Calculated properties

PBEsol gives Ti2Nb4Ni9 in No. 8 an electronic density of states near the Fermi level (within about 0.4 eV) of 0.959 states/eV per atom.